Calculated properties

DFT (PBEsol) gives a 2D slab of tungsten disulfide a mean distance to the nearest neighbour of 2.400 Å, a height between the outermost atoms of 3.137 Å, a lattice constant a of 3.146 Å and a mean distance from the W site to its 6 nearest neighbours of 2.400 Å. r2SCAN meta-GGA gives TiVSi4 (space group #13) (uniaxial ε_[100] = +2%, ε⊥ = 0) a mean distance to the nearest neighbour of 2.492 Å, a shortest distance from Ti to its first shell of neighbours of 2.556 Å and a longest distance from Ti to its first shell of neighbours of 2.778 Å.